{"formula": "SnWSe₄", "sg": "C2/m", "xc": "DFT-LDA", "remark": "doubtful: it includes the strain energy of another functional's geometry", "formation energy from the elements [eV/atom]": -0.3}